Calculated properties

formula & case & method & remark & result \\
\hline
the reaction RuH(PF2)2(PF3)* → RuH(PF2)2* + PF3* on Ru(0001) & - & r2SCAN+rVV10//rev-vdW-DF2 & this method puts whole depositions too far uphill & reaction energy with each species adsorbed separately 0.02 eV \\
surface step RhO(acac)* → RhO* + acac* on the Rh(211) surface & acac: acetylacetonate & rev-vdW-DF2 & this method puts whole depositions too far uphill & reaction energy with each species adsorbed separately -0.18 eV \\
H-elimination step cyclo[CCHCH(O)CHCHCH]* → cyclo[CCCH(O)CHCHCH]* + H* on an Mo(321) slab & - & r2SCAN+rVV10//rev-vdW-DF2 & not checked against measurements & reaction energy with each species adsorbed separately -0.99 eV \\
*SiHCl$_{2}$ → *SiCl$_{2}$ + *H on the Co/Si-terminated CoSi$_{2}$(110) facet & - & RPBE//rev-vdW-DF2 & not checked against measurements & reaction energy with each species adsorbed separately 0.06 eV \\
a-HfO$_{2}$ slab with 6.7 surface OH per nm² & reaction [C4H9O3P]H* + Ru(EtCp)2 → [C4H9O3P]Ru(EtCp)* + EtCpH (Ru(EtCp)2 = bis(ethylcyclopentadienyl)ruthenium) at a full inhibitor layer of butylphosphonic acid (bound by BuPO3H2 + OH* → PC4H10O3* + H2O; 3.3 per nm²), less one molecule per cell,, 1.19 nm² of surface per supercell & HSE06-D3(BJ)//r2SCAN+rVV10 & not checked against measurements; one patch of a glass that a learned potential made & ΔE$_{rxn}$ (separated reactants → adsorbed products) 0.87 eV; reaction energy including product desorption, relative to the separated reactants 1.45 eV \\
Cu$_{2}$O(100) model of the Cu native oxide, with 5.6 bridging OH sites per nm² & reaction O-H* + MoCl5 → O-MoCl4* + HCl at a full inhibitor layer of (dimethylamino)trimethylsilane (bound by SiMe3(NMe2) + H* → SiC3H9* + C2H7N; 2.8 per nm²), less one molecule per cell,, 1.43 nm² of surface per supercell & HSE06-D3(BJ)//r2SCAN+rVV10 & not checked against measurements & ΔE$_{rxn}$ (separated reactants → adsorbed products) -1.73 eV; reaction energy including product desorption, relative to the separated reactants -1.36 eV \\
CNH* → NH* + C* on Si-terminated tetragonal WSi$_{2}$(112) & - & RPBE//rev-vdW-DF2 & not checked against measurements; the surface itself rearranges & reaction energy with each species adsorbed separately -0.29 eV \\
clean Pt(111) surface & reaction Hf(OtBu)4 → C16H35HfO4* + H* (by C-H scission; Hf(OtBu)4 = tetrakis(tert-butoxo)hafnium), 1.67 nm² of surface per supercell & rev-vdW-DF2//r2SCAN+rVV10 & not checked against measurements; its electronic state is in doubt & ΔE$_{rxn}$ (separated reactants → adsorbed products) -1.96 eV \\
a-Al$_{2}$O$_{3}$ slab with 7.2 surface OH per nm² & reaction ethanedithiol → C2H5S2* + H* (by S-H scission; ethanedithiol = 1,2-ethanedithiol), 1.11 nm² of surface per supercell & optB88-vdW//r2SCAN+rVV10 & not checked against measurements; one patch of a glass that a learned potential made; the slab has a lower form & ΔE$_{rxn}$ (separated reactants → adsorbed products) -0.90 eV \\
conversion of surface-bound SiCl$_{3}$N(C(CH$_{3}$)(NCH(CH$_{3}$)$_{2}$))(CH(CH$_{3}$)$_{2}$) to surface-bound SiCl$_{2}$N(C(CH$_{3}$)(NCH(CH$_{3}$)$_{2}$))(CH(CH$_{3}$)$_{2}$) plus one chlorine adatom on the nickel/silicon-terminated (111) face of NiSi & - & optB88-vdW//rev-vdW-DF2 & not checked against measurements; a lower, chelated state may have been missed & reaction energy with each species adsorbed separately -1.63 eV \\
a-SiO$_{2}$ slab with 4.1 surface OH per nm² & reaction O-H* + Hf(NMe2)4 → O-Hf(NMe2)3* + HNMe2 (Hf(NMe2)4 = tetrakis(dimethylamido)hafnium) at a full inhibitor layer of acetic acid (bound by AcOH + OH* → C2H3O2* + H2O; 3.4 per nm²), less one molecule per cell,, 1.45 nm² of surface per supercell & r2SCAN+rVV10 & not checked against measurements; one patch of a glass that a learned potential made; the slab has a lower form & ΔE$_{rxn}$ (separated reactants → adsorbed products) -2.41 eV; reaction energy including product desorption, relative to the separated reactants -1.39 eV \\
loss of one I atom from adsorbed SiClI$_{2}$ to the surface, forming SiClI* and I*, on Si-terminated NiSi$_{2}$(111) & - & rev-vdW-DF2 & not checked against measurements & reaction energy with each species adsorbed separately -0.09 eV \\
elementary step BH$_{2}$Cl* + * → BHCl* + H* on Cu(111) & - & rev-vdW-DF2 & not checked against measurements & reaction energy with each species adsorbed separately 0.31 eV \\
bare W(110) & reaction RuCp2 → Ru(C5H5)* + C5H5* (RuCp2 = bis(cyclopentadienyl)ruthenium), 1.13 nm² cell & optB88-vdW//r2SCAN+rVV10 & not checked against measurements & ΔE$_{rxn}$ (separated reactants → adsorbed products) -4.26 eV \\
otherwise H-terminated Ge(001)-(2×1) & reaction Cl* + H* → HCl(g) (recombinative desorption) at neighbouring atoms of two dimers in one row (Ge-Cl and Ge-H), slab model with a 2.56 nm² lateral cell & r2SCAN+rVV10 & not checked against measurements & reaction energy to the separated products 2.36 eV \\
amorphous WO$_{3}$ with 4.1 OH/nm² (model of the native oxide on W) & reaction OH* + EtOH → OEt* + H2O (EtOH = ethanol), 1.46 nm² of surface per supercell & rev-vdW-DF2//r2SCAN+rVV10 & not checked against measurements; one patch of a glass that a learned potential made; the gaseous product is hardly bound there & ΔE$_{rxn}$ (separated reactants → adsorbed products) 0.02 eV \\
amorphous Si3N4 with 4.3 NH2 and 4.3 NH per nm² & reaction N-[C3H7Cl2Si]* + MoCl5 → N-MoCl4* + [C3H7Cl2Si]Cl at a full inhibitor layer of trichloro(propyl)silane (bound by Si(nPr)Cl3 + H* → SiC3H7Cl2* + HCl; 2.6 per nm²), less one molecule per cell,, 1.16 nm² cell & optB88-vdW//r2SCAN+rVV10 & not checked against measurements; its edge-sharing tetrahedra may be unusually reactive; one patch of a glass that a learned potential made; the slab has a lower form & ΔE$_{rxn}$ (separated reactants → adsorbed products) -2.07 eV \\
TiO$_{2}$ (amorphous) & reaction Ti-O + H2 → Ti-H + H-O of one molecule with one Ti-O bond, attack on Ti bonded to 6 O, cleaving one typical 1.92 Å bond to O that links 3 Ti, at 97° and 155° to that bond & rev-vdW-DF2 on r2SCAN+rVV10 geometries & the same calculation in r2SCAN+rVV10 missed its lab check on reaction energies; a learned potential made the glass; the search is unsure in glasses with a metal; reducing the cations instead may be far more favourable; the attacked bond doesn't fully break & product-state energy with the free molecule plus empty glass as the zero of energy (negative = more stable) 1.37 eV \\
otherwise H-terminated Si(001)-(2×1) & reaction BH2* + H* → BH* + H2(g) (elimination from an adsorbed fragment; the group's H leaves with the other site's H) at the two atoms of one dimer (Si-BH2 and Si-H), slab model with a 2.36 nm² lateral cell & RPBE//r2SCAN+rVV10 & not checked against measurements & reaction energy to the separated products at the best site found 1.30 eV \\
*CH$_{2}$OH → *CHOH + *H on the Al/Co-terminated CoAl(110) facet & - & r2SCAN+rVV10//rev-vdW-DF2 & not checked against measurements; the slab's lower magnetic state isn't used & reaction energy with each species adsorbed separately -0.28 eV \\
*TiH(NH)F → *TiH(NH) + *F on the N/Ti-terminated TiN(100) facet & - & RPBE//rev-vdW-DF2 & this method puts whole depositions too far uphill & reaction energy with each species adsorbed separately 1.20 eV \\
CHCC* → CH* + C2* on Al-terminated θ-CuAl$_{2}$(001) & - & r2SCAN+rVV10//rev-vdW-DF2 & not checked against measurements; the surface itself rearranges & reaction energy with each species adsorbed separately -0.08 eV \\
COH* dissociation into CO* and H* on the Si-terminated C49-TiSi$_{2}$(021) surface (a < c < b) & - & r2SCAN+rVV10//rev-vdW-DF2 & not checked against measurements & reaction energy with each species adsorbed separately -0.62 eV \\
H-covered Si(001)-2×1, with one P atom just under the site & reaction SiCl2(g) + H* → SiHCl2* (insertion in a surface bond) at a surface Si atom, 2.36 nm² cell & rev-vdW-DF2//r2SCAN+rVV10 & not checked against measurements; other bonds change too & reaction energy from separated reactants to product -1.71 eV \\
dissociation of adsorbed SiHCH3 into SiCH3* and H* on Si-terminated t-MoSi2(112) (tetragonal) & - & rev-vdW-DF2 & not checked against measurements; the surface itself rearranges & reaction energy with each species adsorbed separately -0.26 eV \\
decomposition of adsorbed Si(CH$_{3}$)$_{2}$(OC(CH$_{3}$)(CHC(CH$_{3}$)(O))) to adsorbed Si(CH$_{3}$)(OC(CH$_{3}$)(CHC(CH$_{3}$)(O))) and adsorbed CH$_{3}$ on Ir(111) & - & r2SCAN+rVV10//rev-vdW-DF2 & not checked against measurements & reaction energy with each species adsorbed separately -0.45 eV \\
organosilicate glass (SiCOH) with two methyl groups to three Si (modelled as Si27C18O45H54) & reaction Si-O + H2 → Si-H + H-O of one molecule with one Si-O bond, at one 1.61 Å bond picked as typical, with the attacked Si bonded to 4 O, and the leaving O to 2 Si at an angle of 145° to the bond & r2SCAN on r2SCAN+rVV10 geometries & the same calculation in r2SCAN+rVV10 missed its lab check on reaction energies; the glass is a bond-switching model & product-state energy with the free molecule plus empty glass as the zero of energy (negative = more stable) 1.39 eV \\
dissociation of COH* into OH* and C* on Ni-terminated δ-Ni$_{2}$Si(100) (lattice parameters b < a < c) & - & rev-vdW-DF2 & not checked against measurements & reaction energy with each species adsorbed separately -0.39 eV \\
the reaction Si2H6* → 2 SiH3* on Si-terminated Mo3Si(110) & - & RPBE//rev-vdW-DF2 & not checked against measurements; an adsorbate has partly split & reaction energy with each species adsorbed separately -0.65 eV \\
the reaction SiH2N(CH3)2* → SiHN(CH3)2* + H* on Si-terminated ZrSi2(021) (axes c < a < b) & - & optB88-vdW//rev-vdW-DF2 & not checked against measurements & reaction energy with each species adsorbed separately -0.20 eV \\
AlN(0001) with 3/4 ML NH$_{2}$ and 1/4 ML NH$_{3}$ on the top-layer Al atoms & reaction NH2* + BuSH → SBu* + NH3 (BuSH = butanethiol), 1.00 nm² of surface per supercell & r2SCAN+rVV10 & not checked against measurements; the polar slab has an unscreened field & ΔE$_{rxn}$ (separated reactants → adsorbed products) -0.04 eV; reaction energy including product desorption, relative to the separated reactants 0.23 eV; by-product desorption energy 0.27 eV \\
the reaction Co(NO)* → Co* + NO* on Co(0001) & - & RPBE//rev-vdW-DF2 & this method puts whole depositions too far uphill; a ligand is bound by another atom than usual & reaction energy with each species adsorbed separately -0.22 eV \\